Within DFT (r2SCAN), the lithium scandium neptunium sulfide LiScNpS4 [Imma, No. 74] is found to have a total magnetic moment per atom of 0.00 Bohr magnetons per atom.
KUNb6Cl18 [R3] was studied in r2SCAN+U, where its normalized first moment of the occupied Nb 4d projected density of states about the VBM equals -3.34 eV, its Cl 3p orbital occupancy per atom equals 5.3 and its normalized first moment of the occupied Cl 3p projected density of states about the VBM equals -4.62 eV.